First-principles data

When an O vacancy near the interface of amorphous HfO2 on amorphous InGaZnO4 (6.3 Å into the amorphous InGaZnO4 from interface 1) is calculated with HSE06 hybrid DFT (remark: one site in one model; a metastable level; includes a wider rearrangement of the stack; this method missed its lab check), the E(+1/0) − E_V, with E_V of amorphous InGaZnO4 is 1.60 eV. When the Cu interstitial in rhombohedral MoS2 is calculated with r²SCAN+rVV10 with HSE06 band edges (remark: a lower state may be missing), the max. stable charge state q is 1 e and the lowest thermodynamically stable charge state is 0.00 e. When N-substituted C54-TiSi2(111) (Si-terminated, one Si → N, site depth 0.6 Å) (off-site relaxation of N, indices for a cell with a < b < c) is calculated with RPBE on rescaled rev-vdW-DF2 geometries (remark: the same calculation in rev-vdW-DF2 missed its lab check on pure metals; the clean surface is partly reconstructed; metastable, as a structure with a displaced host atom lies lower), the ΔE for host + NH3(g) → host with N in place of one Si + 3/2 H2(g) + Si(s) is 1.02 eV. We ran HSE06 hybrid DFT on the N-F pair (N_{O}–F_{O}) in α-Al2O3 (R-3c) (most stable geometry for each charge state) (remark: not checked against measurements) and found that its P_min (q = 0), lowest principal value of the elastic dipole tensor P_ij (P > 0 for expansion) is 3.7 eV, its second-largest principal component of the elastic dipole tensor for charge state 0 (positive if the defect expands the lattice) is 6.8 eV and its largest principal value of the elastic dipole tensor in charge state 0 (positive for lattice expansion) is 8.6 eV. When EtCOOH adsorbed on bare W(110) (not dissociated, surface concentration 0.88E14 cm-2) is calculated with r²SCAN+rVV10, the surface deformation energy is 0.25 eV, the deformation energy of the adsorbate is 4.03 eV, the ΔE_int of the deformed adsorbate and slab is -6.47 eV and the nonlocal dispersion contribution to the adsorption energy is -0.51 eV. We ran optB88-vdW//rev-vdW-DF2 on the surface reaction BHN(CH3)2_ads → BN(CH3)2_ads + H_ads on single-crystal Mo(111) (remark: the same calculation in rev-vdW-DF2 missed its lab check) and found that its transition-state energy relative to the adsorbed reactant is 0.25 eV. When the reaction [C5H7O2]* + Ru(chd)(CO)3 → [C5H7O2]Ru(chd)(CO)2* + CO (Ru(chd)(CO)3 = tricarbonyl(1,3-cyclohexadiene)ruthenium) at a full inhibitor layer of acetylacetone (enol) (bound by Hacac → C5H7O2* + ½ H2; 2.5 per nm²), less one molecule per cell, on clean Ru(0001) (surface cell area 1.57 nm²) is calculated with optB88-vdW//r²SCAN+rVV10 (remark: not checked against measurements), the E(adsorbed products) − E(separated reactants) is -1.17 eV and the E(separated products) − E(separated reactants) is 0.55 eV. We ran LAK with a full core hole on r²SCAN geometries on an O atom (of a hydroxyl; neighbours Ga at 1.93 Å (which has 4 O), Ga at 2.05 Å (5 O), In at 2.57 Å (5 O); H at 0.982 Å; 0.98 Å from the defect) at interstitial H (charge +1; as a hydroxyl; nearest metals Ga at 2.3 Å, Ga at 2.5 Å, In at 3.2 Å, Ga at 3.4 Å and In at 3.5 Å) in InGaZnO4 quenched into the amorphous state at 270 K ps⁻¹ (remark: such values missed their lab check; a learned potential made the glass; includes a lasting rearrangement of the glass) and found that its O K-edge XAS onset shift vs. the same atom in the defect-free structure is 1.77 eV and its shift of the intensity-weighted mean energy of the O K-edge absorption vs. the same atom with the defect absent is 0.79 eV.